RuSn₃Pb₅ in Amm2 was studied in rev-vdW-DF2, where its volume equals 29.1 Å³/atom.
Within PET-OMAD-S (machine-learned potential), a neutral Ge antisite on the Si site (Ge_Si) in ordered Sn₀.₂₅Si₀.₂₅Ge₀.₅ in P4̄m2 (32-atom simulation cell, with respect to the elemental phases) is found to have a formation energy of -0.08 eV.